{"compound": "monoclinic AgCu₂TeSe", "space_group": "P2₁/m, no. 11", "method": "r²SCAN", "volume [A^3/atom]": 20.9}
{"compound": "ScZrMo4", "space_group": "F-43m", "method": "r²SCAN", "volume [A^3/atom]": 18.1}
{"compound": "monoclinic Rb₃Pb₂CeSe₆", "space_group": "C2/m, no. 12", "method": "r2SCAN+rVV10", "volume [A^3/atom]": 32.1}
{"compound": "tetragonal Ti₄Co₅In", "space_group": "P4/mmm, no. 123", "method": "r²SCAN", "volume [A^3/atom]": 13.7}